{"compound": "alpha-quartz silicon(IV) oxide", "space_group": "P3221", "system": "Li–Sn complex (Li_i–Sn_Si), lowest formation energy configuration for each q", "method": "DFT-HSE06", "remark": "not checked against measurements", "shift of the defect formation energy on -1.5% hydrostatic volume change, q = +1, Fermi level pinned at the valence band maximum [meV]": 51, "shift of the defect formation energy on +1.5% hydrostatic volume change, q = +1, Fermi level pinned at the valence band maximum [meV]": -42, "E_form(ε_biax = -2%) − E_form(ε_biax = 0), (001) plane, q = +1, E_F = E_V [meV]": 167, "E_form(ε_biax = +2%) − E_form(ε_biax = 0), (001) plane, q = +1, E_F = E_V [meV]": -127, "change in defect formation energy at -1% strain under uniaxial stress along [100] for charge state +1, most favorable orientation, Fermi level at the VBM [meV]": -5, "change in defect formation energy at +1% strain under uniaxial stress along [100] for charge state +1, most favorable orientation, Fermi level at the VBM [meV]": -46}
{"compound": "bare (111)-oriented gold surface", "system": "Cl atom (in ClH2Si; bonded to Si) of the adsorbed product of the step SiH2Cl2 → SiH2Cl* + Cl*, coverage = 0.86/nm2", "method": "RPBE ΔSCF on r2SCAN+rVV10 geometries", "remark": "not checked against measurements; the real surface's full reconstruction is left out; the product may have lower forms", "Cl 2p3/2 binding energy shift relative to Cl bonded to Si in gas-phase SiH2Cl2 (work function of the adsorbate-free surface added) [eV]": -2.64}